| crystal | space group | functional | lead of parallel spins over the best other order [meV per magnetic atom] |
|---|---|---|---|
| CuCrSbO6 | P42nm | r²SCAN+U | -91 |